Computed values

1. cluster of 3 Co atoms on α-cristobalite SiO₂(101) with 4.9 surface F per nm², most stable 3D or vertical isomer: r²SCAN+rVV10 min. d(Co–Co), intracluster 2.16 Å, d_min(F_surf) 1.99 Å, total Bader charge of the cluster 0.84 e, net spin magnetization of the cluster by Hirshfeld partitioning 6.8 μB, cluster–substrate binding energy excluding the relaxation of the detached cluster (positive = bound) 1.12 eV